DFT results

| Formula | System | Functional | Remark | Elastic constant C11 [GPa] | Elastic constant C12 [GPa] | Elastic constant C13 [GPa] | Elastic constant C33 [GPa] | Elastic constant C44 [GPa] |
|---|---|---|---|---|---|---|---|---|
| wurtzite Al0.67Sc0.33N with Ca on 8.33% of the cation sites and Hf on 8.33% of the cation sites | stress-free, one quasi-random Al24Sc16Hf4Ca4N48 cell, single domain | PBEsol | not checked against measurements | 256 | 154 | 132 | 118 | 100 |